## ZrCuAgZn in No. 216
r²SCAN results
elastic constant (C11): 163 GPa
elastic constant (C12): 109 GPa
elastic constant (C44): 75.0 GPa

## trirutile Cr$_2$TeO$_6$
r²SCAN+U results
elastic constant (C11): 289 GPa
elastic constant (C12): 197 GPa
elastic constant (C13): 145 GPa
elastic constant (C33): 463 GPa
elastic constant (C44): 126 GPa
elastic constant (C66): 227 GPa

## KCu2H3P2O8F2 in C2/m
r²SCAN results
elastic constant (C46): 0.3 GPa

## La$_4$NiCo$_3$O$_{12}$ in No. 2
r²SCAN+U results
elastic constant (C24): 0.4 GPa
elastic constant (C25): -4.0 GPa
elastic constant (C26): -3.9 GPa
elastic constant (C34): -3.9 GPa
elastic constant (C35): 2.6 GPa
elastic constant (C36): -1.6 GPa

## Cs3Ru2Cl9 in P63/mmc
r²SCAN+rVV10 results
elastic constant (C11): 31.4 GPa
elastic constant (C12): 11.7 GPa
elastic constant (C13): 8.3 GPa
elastic constant (C33): 33.8 GPa
elastic constant (C44): 9.1 GPa

## PbBAsO$_5$ in No. 144
r²SCAN results
elastic constant (C15): 1.4 GPa

## C16H8Cl2N6NiO4 in P-1
r²SCAN+rVV10 results
elastic constant (C44): 15.0 GPa
elastic constant (C55): 10.9 GPa
elastic constant (C66): 10.2 GPa
elastic constant (C14): 3.3 GPa
elastic constant (C15): -2.0 GPa
elastic constant (C16): -1.7 GPa

## K2AgPS4 in P-1
r²SCAN+rVV10 results
elastic constant (C44): 7.7 GPa
elastic constant (C55): 9.4 GPa
elastic constant (C66): 12.8 GPa
elastic constant (C14): 0.4 GPa
elastic constant (C15): -2.6 GPa
elastic constant (C16): 3.5 GPa